Simulation summary

| compound | space group | system | theory | remark | ideal shear strength (first peak of the true stress) [GPa] |
|---|---|---|---|---|---|
| CuZn | No. 221 | in shear on (112) along [-1-11], other stresses relaxed | RPBE | the same calculation in r2SCAN missed its lab check; so low a stress is rough, and there may be a later peak; the crystal gives way abruptly | 0.34 |